DFT results

tetragonal ordered ScSb0.2As0.8 (I4/m, #87) / DFT (r2SCAN) / nearest-neighbour Sc–As distance 2.70 angstrom / nearest-neighbour Sc–Sb distance 2.79 angstrom
hexagonal FrAs4O6At (P6/mmm, #191) / r²SCAN+rVV10 / electron effective mass for density of states calculations 0.43 m_e / NC (300 K) 7e+18 cm⁻³ / CB1–CB2 separation 0.24 eV / effective mass of holes 0.90 m_e / hole density-of-states effective mass 3.9 m_e / hole effective density of states (Nv) at 300 K 2e+20 cm⁻³
cubic Fe3PaB (Pm-3m, #221) / DFT (r2SCAN) / average Bader volume per Pa atom 18.6 Å^3 / average Bader volume per Fe atom 11.6 Å^3 / average Bader volume per B atom 8.4 Å^3
tetragonal FeCr (P4/nmm, #129) / DFT (r2SCAN) / free-carrier plasma energy without interband screening 3.15 eV / smallest principal Drude plasma energy ħω_p 0.64 eV / ħω of the lowest plasmon 15.71 eV / solar absorptance of an opaque sample 43 % / fraction of daylight transmitted by a 10-nm-thick film 15 % / width of the energy range where the principal components of Re ε differ in sign 0.15 eV
orthorhombic TiK3F8 (Cmcm, #63) / DFT (r2SCAN) / magnetic moment 0.08 μB per atom
monoclinic MoScSr4O8 (P2/m, #10) / r²SCAN+U / mh* along b 28 m_e
rhombohedral AcBrClF (R3m, #160) / r²SCAN+rVV10 / electric field gradient Vzz at Cl -0.64 ×10²¹ V/m² / quadrupole asymmetry parameter for chlorine 0.00 / Cl quadrupolar coupling magnitude 1.27 MHz / highest NQR transition frequency for Cl 0.635 MHz / electric field gradient Vzz at F -3.75 ×10²¹ V/m² / quadrupole asymmetry parameter for fluorine 0.00
rhombohedral Co3Zr2Ge (R-3m, #166) / DFT (r2SCAN) / mean Bader effective charge QB of Zr 1.40 e / mean Bader effective charge QB of Co -0.74 e / mean Bader effective charge QB of Ge -0.60 e
hexagonal Zn6Pt3La2 (P-62m, #189) / DFT (r2SCAN) / free-carrier plasma frequency 4.01 eV / root mean square (RMS) electron velocity on the Fermi surface 5.40 ×10⁵ m/s / λ × ρ0 17.8 ×10⁻¹⁶ Ω m² / smallest intraband plasma frequency 3.45 eV / ħω_p (max) 4.94 eV / product of bulk resistivity and mean free path (ρ0λ) along the optimal axis 11.3 ×10⁻¹⁶ Ω m²
hexagonal Ga3Ta2Zr3 (P63/mcm, #193) / DFT (r2SCAN) / R(450 nm) 48 % / R(550 nm) 56 % / R(633 nm) 56 % / R(650 nm) 55 %
tetragonal Mn2LaBaSe5 (P4/mmm, #123) / r²SCAN+rVV10 / La quadrupolar coupling magnitude 11.4 MHz / highest NQR transition frequency for La 2.45 MHz / electric field gradient Vzz at Mn -0.27 ×10²¹ V/m² / quadrupole asymmetry parameter for manganese 0.00 / Mn quadrupolar coupling magnitude 2.18 MHz / highest NQR transition frequency for Mn 0.653 MHz
ScZr2N2 (Immm) / DFT (r2SCAN) / Zr quadrupolar coupling magnitude 22.7 MHz / highest NQR transition frequency for Zr 6.66 MHz / electric field gradient Vzz at N -0.60 ×10²¹ V/m² / quadrupole asymmetry parameter for nitrogen 0.28 / N quadrupolar coupling magnitude 0.296 MHz / highest NQR transition frequency for N 0.243 MHz